BaSrAu4, (100) film, about 7 Å thick ({11-20} on the underlying hexagonal axes) / GGA-PBEsol / electronic density of states near the Fermi level (within about 0.2 eV) 0.280 states/eV per atom
AlAuPd4 (C2/m, #12) / DFT-LDA / electronic density of states near the Fermi level (within about 0.4 eV) 0.563 states/eV per atom
PdTiGe (P6_3mc, #186), (11-20) slab, 8.4 Å thick layer / r²SCAN / work function φ 4.37 eV
VCoSrBaO6 (F-43m, #216) / GGA-PBEsol / GH 105.0 GPa / Young's modulus E in the Hill approximation 265.1 GPa / Γ-point frequency of the computational cell's topmost phonon branch 716.6 1/cm / Poisson's ratio (Voigt–Reuss–Hill average) 0.262 / aggregate compressional wave velocity VP 7.122 km s⁻¹ / shear sound speed (polycrystalline) 4.043 km s⁻¹
LaB2C2 (P4/mbm, #127) / PBEsol+D3(BJ) (remark: doubtful: it includes the strain energy of another functional's geometry) / formation energy -0.47 eV per atom
Al8ZnNi6 (R-3, #148), neutral point defect Ni_Al (6-fold site), 60-atom supercell / r2SCAN+rVV10 / electronic density of states near the Fermi level (within about 0.4 eV) 0.376 states/eV per atom
CoNi3 (P6_3/mmc, #194) / GGA-PBEsol / formation energy 0.02 eV per atom
MgInAl (P4/nmm), neutral In vacancy, 54-atom cell, from the pure elements / HSE (remark: doubtful: it includes the strain energy of another functional's geometry) / energy of formation 0.41 eV
Cu7Au3 (C2/m, #12), (100) slab, 6.6 Å thick layer / HSEsol (remark: doubtful) / work function φ 4.67 eV
W2TiMoS8 (P3m1) / DFT-LDA / electronic density of states near the Fermi level (within about 0.4 eV) 0.145 states/eV per atom
VGeSb (P4/nmm, #129), (100) slab, 3.6 Å thick layer / HSEsol / highest spin magnetic moment among all atomic sites 2.115 Bohr magnetons
IrFr3F6 (Fm-3m, #225), (110) slab, 6.8 Å thick layer / r2SCAN+D3(BJ) (remark: doubtful: the cells may differ in a second way, such as a distortion that only some of them made, so their differences needn't come from the stated change) / E_vac − E_VBM 3.43 eV
PtZr6Ge2 (P31m, #157), neutral point defect Pt_i, 27-site supercell, all Δμ = 0 relative to the elemental phases / HSE (remark: doubtful: it includes the strain energy of another functional's geometry) / energy of formation -0.81 eV
Al2Fe6B (P-62m, #189), neutral point defect V_Fe (14-fold site), 27-atom supercell / PBEsol+DMFT / largest local d moment surviving at long times in the paramagnet 1.831 Bohr magnetons / largest equal-time local magnetic moment of any d shell 2.332 Bohr magnetons
BeCs4P2 (R-3m, #166), (11-20) slab, 14.9 Å thick layer / HSE / E_vac − E_VBM 2.46 eV
AlCuNiIr (F-43m, #216), (110) slab, 4.1 Å thick layer / HSE / electronic density of states near the Fermi level (within about 0.2 eV) 0.515 states/eV per atom